Q: What does r²SCAN + Landauer transport give for interstitial O at the asymmetric 77° grain boundary (9 -5 -4 -3)/(-3 8 -5 -7) in hcp Ru (site ranked 98 of 116 from the most stable by a learned potential, 1.09 solute atoms per nm²) (remark: this method missed its lab check on pure metals' clean boundaries; may depend on the cell's size)?
A: The Δγ_GB (specific resistance change from the clean GB) is 0.116 fΩ m², the RA is 0.820 fΩ m², the mean reflection coefficient for electrons arriving from the (9 -5 -4 -3) grain is 54.9 %, the mean reflection coefficient for electrons arriving from the (-3 8 -5 -7) grain is 58.3 % and the area-normalised Landauer conductance, G/A is 0.6907 ×10¹⁵ S/m².

Q: What does PBEsol + Landauer transport give for P solute at the fcc Ir Σ5 (001) twist boundary (on Ir sites, solute coverage 2.71 atoms/nm²) (remark: the same calculation in r2SCAN missed its lab check on pure metals' clean boundaries; the solute changed the boundary's structure; may not be converged)?
A: The Δγ_GB (specific resistance change from the clean GB) is 0.186 fΩ m², the RA is 0.787 fΩ m², the mean electron reflectivity is 61.6 % and the area-normalised Landauer conductance, G/A is 0.7828 ×10¹⁵ S/m².